Crystal	Space group	Case	Theory	Result	experimental value
Hg2SSe	P3m1, trigonal	-1.2% biaxial strain in the (0001) plane	DFT (LDA)	lowest optical-branch frequency at the BZ center (negative for an imaginary mode) 10.47 cm^-1	-
La2Cl3I3	Amm2, orthorhombic	-	MACE-MPA-0+D3(BJ) (machine-learned potential)	lowest optical-branch frequency at the BZ center (negative for an imaginary mode) 48.78 cm^-1	-
CdSi2	R-3m, rhombohedral	-	MACE-MPA-0 (machine-learned potential)	lowest optical-branch frequency at the BZ center (negative for an imaginary mode) 73.17 cm^-1	-
Al2TeSe	R3m	-	PET-OMat-S+D3(BJ) (machine-learned potential)	lowest optical-branch frequency at the BZ center (negative for an imaginary mode) 40.57 cm^-1	-
Sn2SSe	P4/mmm	-0.8% uniaxial strain along [100]	DFT-PBEsol	lowest optical-branch frequency at the BZ center (negative for an imaginary mode) -61.45 cm^-1	-
TiBiO3	R-3, rhombohedral	-	PBE+D3(BJ)	lowest optical-branch frequency at the BZ center (negative for an imaginary mode) 83.33 cm^-1	-
VF2 (vanadium difluoride)	P42/mnm, tetragonal	+1% biaxial strain in the (001) plane, other dimensions held	MACE-MPA-0 (machine-learned potential)	lowest optical-branch frequency at the BZ center (negative for an imaginary mode) 78.87 cm^-1	-
WSi2 (tungsten silicide)	P4/mmm, tetragonal	-	PET-OMat-S (machine-learned potential)	lowest optical-branch frequency at the BZ center (negative for an imaginary mode) 200.0 cm^-1	-
Cd2HgS3	I-4m2, tetragonal	+1% biaxial strain in the (001) plane	Stillinger-Weber (force field)	lowest optical-branch frequency at the BZ center (negative for an imaginary mode) 81.38 cm^-1	-
HfSTe	-	2D sheet, +1% biaxial strain in its plane	MACE-MPA-0 (machine-learned potential)	lowest optical-branch frequency at the BZ center (negative for an imaginary mode) 96.18 cm^-1	-
InBN2	P3m1	-	LAK	lowest optical-branch frequency at the BZ center (negative for an imaginary mode) 48.15 cm^-1	-
In4PAs3	Cmm2, orthorhombic	+2.4% biaxial strain in the (100) plane	GFN1-xTB (tight binding)	lowest optical-branch frequency at the BZ center (negative for an imaginary mode) 30.03 cm^-1	-
Ga2TeSe	-	2D sheet, +2% uniaxial strain along a shortest lattice vector	DFT-PBE	lowest optical-branch frequency at the BZ center (negative for an imaginary mode) 48.67 cm^-1	-
TiRuIrAl	P4mm, tetragonal	+1.5% uniaxial strain along [001]	DFT-PBEsol	lowest optical-branch frequency at the BZ center (negative for an imaginary mode) 141.6 cm^-1	-
WSe2 (tungsten(IV) selenide)	-	2D sheet	DFT-r2SCAN	lowest optical-branch frequency at the BZ center (negative for an imaginary mode) 173.3 cm^-1	-
Cd4Se3Te	P3m1, trigonal	-	PET-OMat-S+D3(BJ) (machine-learned potential)	lowest optical-branch frequency at the BZ center (negative for an imaginary mode) 20.85 cm^-1	-
In2SeS	P-6m2, hexagonal	-	PET-OMAD-S+D3(BJ) (machine-learned potential)	lowest optical-branch frequency at the BZ center (negative for an imaginary mode) 22.83 cm^-1	-
InBNAs	P-6m2, hexagonal	-	PET-OMat-S+D3(BJ) (machine-learned potential)	lowest optical-branch frequency at the BZ center (negative for an imaginary mode) -100.3 cm^-1	-
ScInN2	C2/m, monoclinic	-	PET-MAD-S 1.6 (machine-learned potential)	lowest optical-branch frequency at the BZ center (negative for an imaginary mode) 130.4 cm^-1	-
Al6P5As	P-4m2, tetragonal	-	GFN1-xTB (tight binding)	lowest optical-branch frequency at the BZ center (negative for an imaginary mode) 65.65 cm^-1	-
WS2 (tungsten(IV) sulfide)	-	2D sheet, +1% uniaxial strain along a shortest lattice vector, other dimensions held	DFT-r2SCAN	lowest optical-branch frequency at the BZ center (negative for an imaginary mode) 291.1 cm^-1	-
Pt7Ni	P2/m, monoclinic	-	MACE-MPA-0 (machine-learned potential)	lowest optical-branch frequency at the BZ center (negative for an imaginary mode) 50.02 cm^-1	-
HfSSe	-	2D sheet	DFT (LDA)	lowest optical-branch frequency at the BZ center (negative for an imaginary mode) 51.67 cm^-1	-
NaCl-type lithium hydride	-	-3% biaxial strain in the (111) plane, other dimensions held	DFT-PBEsol	lowest optical-branch frequency at the BZ center (negative for an imaginary mode) 689.3 cm^-1; average ε∞ 4.857	unstrained LiH (NaCl type, Fm-3m): electronic permittivity 3.6 (infrared reflectivity oscillator fit)